Q: What does DFT-r2SCAN give for MgCuIn2 (Cmcm) (remark: metallic, and in good metals electrons carry most of the heat)?
A: The bulk-to-shear modulus ratio is 2.43, the speed of sound (longitudinal) is 3.97 km s⁻¹, the transverse wave speed cT is 2.05 km s⁻¹, the average sound speed v_avg is 2.29 km s⁻¹, the Debye temperature (ΘD) is 251 K and the amorphous limit of the lattice thermal conductivity is 0.61 W/mK.

Q: What does DFT-HSE06 give for ordered Sr0.5Ca0.5As (P-62m)?
A: The theoretical direct band gap is 1.53 eV, the theoretical band gap with SOC is 0.25 eV and the theoretical Eg^dir (with SOC) is 1.46 eV.

Task: estimate the r²SCAN+rVV10 result for CsTlPb2Cl6 (Amm2).
Answer: Pb–Cl nearest-neighbor distance 2.83 Å, Tl–Cl nearest-neighbor distance 3.24 Å and Cs–Cl nearest-neighbor distance 3.45 Å

Task: estimate the DFT-r2SCAN result for Ta2Te4O13 (P-1).
Answer: E_form -1.82 eV atom⁻¹

Task: estimate the DFT-r2SCAN result for HfPd8Ga2 (C2/m).
Answer: average interband ε₂ between 800 and 2500 nm 43

Q: What does DFT-r2SCAN give for Mg2Rh4AlSi (P4/mmm)?
A: The interband imaginary permittivity ε″ at 3 eV is 9.5 and the interband imaginary permittivity ε″ at 5 eV is 5.2.

Q: What does r²SCAN+rVV10 shifted to the HSE06 gap give for RbAtCl4 (I4/mcm)?
A: The n⊥c (λ = 589 nm) is 1.90 and the n (E ∥ c, λ = 589 nm) is 2.16.

Task: estimate the DFT-r2SCAN result for TlBa2LaO5 (Cmc21).
Answer: formation energy relative to the convex hull 22 meV atom⁻¹, cohesive energy (E_coh) 5.20 eV atom⁻¹, ρ 7.17 g/cc and E_form (SOC) -2.498 eV atom⁻¹

Q: What does r²SCAN+rVV10 give for Na3Ba3BiAs2 (P-62m)?
A: The theoretical direct band gap is 1.17 eV and the theoretical band gap with SOC is 0.94 eV.

Q: What does r²SCAN + spin-orbit coupling give for Li2ThTe3 (C2/m)?
A: The spin-splitting energy ΔE (VB) is 0.00 meV, the spin-splitting coefficient αVB is 0.00 eV Å, the conduction-band spin splitting Δc is 0.00 meV and the conduction band spin splitting parameter αc is 0.00 eV Å.

Q: What does DFT-r2SCAN give for InTaF6 (R-3m)?
A: The hole eff. mass (ab plane) is 1.6 m_0 and the hole eff. mass (c direction) is 1.7 m_0.

Task: estimate the r²SCAN+rVV10 result for C6H3FeN2O5 (C2/c).
Answer: largest sphere-integrated spin magnetisation 3.90 Bohr magnetons and total energy of the lowest non-AM ordering minus that of the lowest AM ordering -14 meV per magnetic atom